Computed values

Within r2SCAN, the (110) surface of ScOs in Pm-3m is found to have a work function of 3.80 eV.
Within r2SCAN, L10 VIr (110) in P4/mmm is found to have a work function of 4.62 eV.
NiAs-type palladium antimonide (10-10) was studied in r2SCAN, where its work function equals 4.68 eV.
C15 YNi2 (100) (no spin) was studied in r2SCAN, where its work function equals 3.29 eV.
B2 RhGa (110) was studied in r2SCAN, where its work function equals 4.93 eV.
Within r2SCAN, the (111) surface of B2 ScIr in Pm-3m is found to have a work function of 3.79 eV.
Within r2SCAN, the (112) surface of Ta4CoAs in I422 (no spin) is found to have a work function of 4.02 eV.
Within r2SCAN, cubic CePt3 (111) in Pm-3m is found to have a work function of 4.08 eV.
Within r2SCAN, tetragonal MgPd2Si2 (101) in I4/mmm is found to have a work function of 4.20 eV.
Within r2SCAN, molybdenum (321) is found to have a work function of 4.19 eV. In the lab, the (321) surface of Mo (Im-3m) shows a work function of 4.14 eV ((321) face, relative to emitter average, field emission).
Within r2SCAN, C14 Laves phase ZrTc2 (0001) is found to have a work function of 3.02 eV.
The (111) surface of C15 LaOs2 in Fd-3m was studied in r2SCAN, where its work function equals 2.35 eV.
cubic ZrNbRu2 (110) in Fm-3m was studied in r2SCAN, where its work function equals 4.29 eV.
tetragonal Zr2Cd (110) in I4/mmm was studied in r2SCAN, where its work function equals 3.61 eV.
orthorhombic LaNi (010) in Cmcm (no spin) was studied in r2SCAN, where its work function equals 2.33 eV.
tetragonal HfVSi (112) in I4/mmm was studied in r2SCAN, where its work function equals 4.36 eV.
Within r2SCAN, CsCl-type RhZn (210) is found to have a work function of 4.46 eV.
Within r2SCAN, tetragonal Ti2MoAl (114) in I4/mmm is found to have a work function of 4.41 eV.
Within r2SCAN+rVV10, Heusler YPd2Sb (110) is found to have a work function of 3.54 eV.
Within r2SCAN, cubic La3Al (111) in Pm-3m is found to have a work function of 3.02 eV.
Within r2SCAN, the (111) surface of AuCu3-type YTl3 in Pm-3m is found to have a work function of 3.77 eV.
tetragonal YNi2Ge2 (103) in I4/mmm (no spin) was studied in r2SCAN, where its work function equals 4.21 eV.
Within r2SCAN, the (10-11) surface of PdB in P63/mmc is found to have a work function of 5.26 eV.
orthorhombic VWMo (010) in Fmm2 was studied in r2SCAN, where its work function equals 4.74 eV.
Within r2SCAN+rVV10, NaCl-type yttrium antimonide (100) is found to have a work function of 4.13 eV.
orthorhombic LaMgAl (100) in Imma was studied in r2SCAN, where its work function equals 3.76 eV.
cubic YPd (110) in Pm-3m was studied in r2SCAN, where its work function equals 3.21 eV.
hexagonal rhenium diboride (10-10) was studied in PBE, where its work function equals 4.79 eV.
Within r2SCAN, the (10-10) surface of HfMoSi in P-62m is found to have a work function of 4.09 eV.
Within r2SCAN, Heusler ScNi2In (110) (no spin) is found to have a work function of 4.01 eV.
Within r2SCAN, the (10-12) surface of ScMgTl in P63/mmc is found to have a work function of 3.91 eV.
Within r2SCAN, the (110) surface of Sc2OsCu in Fm-3m is found to have a work function of 3.78 eV.